First-principles data

We ran PBE0-D3(BJ) on r2SCAN+rVV10 geometries on the reaction Zn-O + H2O → Zn-OH + H-O of one molecule with one Zn-O bond in amorphous InGaZnO4 (at one 1.89 Å bond picked as typical, with the attacked Zn bonded to 4 O, and the leaving O to 2 Ga and 1 Zn at angles of 114° and 128° to the bond) (remark: barely checked against measurements; a learned potential made the glass; other bonds change too; probably about 0.2 eV too low, to judge by coupled cluster on molecules; the search is unsure in glasses with a metal; includes the molecule's move from another atom, where it may react more easily; the attacked bond doesn't fully break) and found that its ETS − E(lowest state of the molecule beside the bond) is 1.44 eV.